Computed values

ZrPd6In [P4/mmm] | DFT (r2SCAN) (remark: metallic, and in good metals electrons carry most of the heat) | electronic thermal conductivity κ_e at room temperature estimated using the Wiedemann-Franz law 89 W/m·K | B/G ratio 2.39 | longitudinal sound velocity v_L 4.93 km/s | transverse elastic wave velocity v_t 2.55 km/s | Debye velocity 2.86 km/s | characteristic Debye temperature Θ 338 K | minimum lattice thermal conductivity κ_min 0.88 W/m·K
Cs2HgMnBr6 [Fm-3m, cubic] | hybrid DFT (HSE06) | calculated direct band gap 0.86 eV | calculated band gap with SOC 0.84 eV
YSc2Zn6 [P6/mmm, hexagonal] | DFT (r2SCAN) | bare plasma frequency ω_pl 5.13 eV | square root of the mean-square Fermi velocity 5.82 ×10⁵ m/s | ρ_0 × λ 11.4 ×10⁻¹⁶ Ω m² | minimum plasma frequency 4.34 eV | ω_p,max 6.43 eV | resistivity scaling figure of merit ρλ for the best axis 7.29 ×10⁻¹⁶ Ω m²
LaAg6Zn2 [P4/mmm, tetragonal] | DFT (r2SCAN) | La 5d projected DOS at the Fermi level (states/eV per La atom) 1.34 | La 4f projected DOS at the Fermi level (states/eV per La atom) 0.11 | Ag 4d projected DOS at the Fermi level (states/eV per Ag atom) 0.043 | Zn 3d projected DOS at the Fermi level (states/eV per Zn atom) 0.013
Sc2MgAu2Zn2Al [P-4m2] | DFT (r2SCAN) | density of states at the Fermi energy 0.26 per eV per atom
Rb5ThF9 [Cmc2_1, orthorhombic] | DFT (r2SCAN) | nearest-neighbour bond length d(Th–F) 2.31 angstrom | nearest-neighbour bond length d(Rb–F) 2.73 angstrom
Rb2K2RhO4 [C2/m] | DFT (r2SCAN) | average electron effective mass 13.00 m₀
YZrRu2 [P4/mmm, tetragonal] | DFT (r2SCAN) | ε″ (interband, 3 eV) 16 | ε″ (interband, 5 eV) 10
Hf2TiCu2Zn5 [P4/mbm] | DFT (r2SCAN) | bare plasma frequency ω_pl 2.27 eV | square root of the mean-square Fermi velocity 2.98 ×10⁵ m/s | ρ_0 × λ 29.8 ×10⁻¹⁶ Ω m² | minimum plasma frequency 2.02 eV | ω_p,max 2.69 eV | resistivity scaling figure of merit ρλ for the best axis 21.8 ×10⁻¹⁶ Ω m²
Rb2UNpSe6 [Fm-3m, cubic] | r2SCAN+rVV10 | m*_DOS (electrons) 12 m₀ | 300 K effective density of conduction-band states N_C 9.8e+20 cm⁻³ | energy separation to the next conduction band of the same spin 0.00 eV | opposite-spin CB edge relative to the overall CB minimum 0.20 eV | effective mass of a hole (m*_h) 1.1 m₀ | valence-band density-of-states effective mass 2.8 m₀
Rh2Ga [I4/mmm] | DFT (r2SCAN) | reflectivity (450 nm) 55 % | reflectivity (550 nm) 66 % | reflectivity (633 nm) 63 % | reflectivity (650 nm) 63 %
C14H6AgN7O3 [Cm, monoclinic] | r2SCAN+rVV10 | m*_DOS (electrons) 6.6 m₀ | 300 K effective density of conduction-band states N_C 4.2e+20 cm⁻³ | energy distance from the lowest conduction band to the next 0.00 eV | effective mass of a hole (m*_h) 2.5 m₀ | valence-band density-of-states effective mass 8.6 m₀ | effective DOS N_v (T = 300 K) 6.3e+20 cm⁻³
Mg14MnTiO16 [Pmmm, orthorhombic] | r2SCAN+U | 3d orbital population per Mn atom (occupied states) 5.2 | occupied Mn 3d band center relative to the valence band maximum -4.55 eV | 3d orbital population per Ti atom (occupied states) 2.7 | occupied Ti 3d band center relative to the valence band maximum -1.88 eV | 2p orbital population per O atom (occupied states) 5.5 | occupied O 2p band center relative to the valence band maximum -5.99 eV
Ga2RuBr8 [C2/m, monoclinic] | r2SCAN+rVV10 | energy spacing of the two uppermost valence bands 0.00 eV
Rb2Co(SO4)2·6H2O Tutton's salt | r2SCAN+U | magnitude of e²qQ/h at the Co site 108 MHz | highest ν_NQR(Co) 23.2 MHz | electric field gradient (EFG) V_zz at sulfur nuclei -0.69 ×10²¹ V/m² | quadrupole asymmetry parameter for sulfur 0.66 | magnitude of e²qQ/h at the S site 1.16 MHz | highest ν_NQR(S) 0.620 MHz
PtSi2 [C2/m, monoclinic] | DFT (r2SCAN) (remark: metallic, and in good metals electrons carry most of the heat) | B/G ratio 2.83 | longitudinal sound velocity v_L 5.17 km/s | transverse elastic wave velocity v_t 2.53 km/s | Debye velocity 2.84 km/s | characteristic Debye temperature Θ 338 K | minimum lattice thermal conductivity κ_min 0.91 W/m·K
Sc4InSe6 [Cmcm, orthorhombic] | hybrid DFT (HSE06) | calculated band gap 0.00 eV
Cu4CdZnSn2S8 [P-42m, tetragonal] | DFT (r2SCAN) | modulus of rigidity (G) 28.3 GPa | elastic modulus (E) 75.2 GPa | Poisson's ratio (μ) 0.33 | density 4.69 g/cc | K 74.4 GPa | A_U 0.92
V3Cr2Rh [P4/mmm, tetragonal] | DFT (r2SCAN) | bare plasma frequency ω_pl 3.52 eV | square root of the mean-square Fermi velocity 2.59 ×10⁵ m/s | ρ_0 × λ 13.0 ×10⁻¹⁶ Ω m² | minimum plasma frequency 3.39 eV | ω_p,max 3.59 eV | resistivity scaling figure of merit ρλ for the best axis 12.5 ×10⁻¹⁶ Ω m²
SrPdAl2 [Cmcm] | DFT (r2SCAN) | Sr 4d projected DOS at the Fermi level (states/eV per Sr atom) 0.45 | Pd 4d projected DOS at the Fermi level (states/eV per Pd atom) 0.14 | Al 3p projected DOS at the Fermi level (states/eV per Al atom) 0.43
UCo3 [R-3m, rhombohedral] | DFT (r2SCAN) | formation enthalpy -0.06 eV per atom
LaCu2Ga [P6_3/mmc, hexagonal] | DFT (r2SCAN) | nearest-neighbour bond length d(Cu–Ga) 2.48 angstrom | nearest-neighbour bond length d(La–Cu) 2.99 angstrom
Sr2InO3F [P4/nmm] | DFT (r2SCAN) | formation enthalpy -2.80 eV per atom
cubic iron germanide | DFT (r2SCAN) | nearest-neighbour bond length d(Fe–Ge) 2.39 angstrom